Simulation summary

Compound, Case, Functional, Remark, 298 K reaction enthalpy [eV]
MoF5(g) + 5/2 CH3CH(CH3)OH(g) → Mo(s) + 5/2 CH3C(CH3)O(g) + 5 HF(g), -, ωB97M-V with measured sublimation enthalpies, this method missed its lab check, 0.91
the reaction Rh(EtCp)(chd)(g) + 57/2 N2O(g) → Rh(s) + 13 CO2(g) + 6 H2(g) + 57/2 N2(g) + 5/2 H2O(g), "chd: 1,3-cyclohexadiene", ωB97M(2) with measured sublimation enthalpies, the same calculation in ωB97M-V missed its lab check, -85.02
reaction 5/2 AlH3(N(CH3)3)(g) + 1/2 [RuF5]2(g) → Ru(s) + 5/2 AlHF2(g) + 5/2 N(CH3)3(g) + 5/2 H2(g), -, ωB97M(2) with measured sublimation enthalpies, the same calculation in ωB97M-V missed its lab check, -9.82